Q: What does r²SCAN+DMFT at 600 K with a fixed double counting give for CaCo2Ni3 (Cmmm)?
A: The proportion of states on the magnetic ions at the poorer edge of the DMFT band gap, defined as 0 if the gap is absent or set by a broad band is 0.00 % and the DMFT lasting moment m averaged over the Co sites is 0.74 Bohr magnetons.

Q: What does r²SCAN+rVV10 give for monoclinic K2TeBr6?
A: The compression modulus is 15 GPa.